Computed values

## β-Ga2O3 (C2/m) containing Nb_Ga defects at 6.3×10²⁰ cm⁻³ (1.67% of all Ga sites), r2SCAN cell dimensions of the dopant-free crystal, periodic neutral dopants on 6-coordinate sites with O ligands, local point group m, spin-orbit effects excluded
LAK on r2SCAN geometries results
remark: not checked against measurements; dopant states pin the Fermi level, so the carrier count is an estimate
calculated ε̄_d(maj) − EV of the in-gap Nb d level, majority spin: 2.86 eV
calculated bottom of the Nb d level in the majority-spin channel within the bandgap, relative to the valence band maximum: 2.86 eV
calculated top of the majority-spin Nb d level in the gap above the valence band edge: 2.87 eV
fractional occupation of the majority-spin Nb d level within the gap: 100 %
fraction on Nb of the majority-spin Nb d level in the gap: 80 %